Simulation summary

Task: estimate the r²SCAN result for an O atom (bonded to 3 In and 1 Ga; 2.70 Å from the defect) at interstitial H (charge -1; as a hydroxyl; nearest metals Ga at 2.3 Å, Ga at 2.4 Å, Ga at 2.7 Å, Zn at 2.7 Å and Zn at 2.7 Å) in a-InGaZnO4 (remark: not checked against measurements; a learned potential made the glass; the structure isn't a minimum in HSE06; it may ionize in a larger cell; metals trap two of the electrons, and in HSE06 such forms are almost never as stable as charge +1; includes a lasting rearrangement of the glass; without the cell's charged background, about 0.2 eV higher per unit of positive charge; with the core hole its sign may differ).
Answer: initial-state O 1s binding-energy shift (relative to its element's mean in the defect-free film) 0.53 eV and initial-state O 1s binding-energy shift (relative to the same atom without the defect) 0.16 eV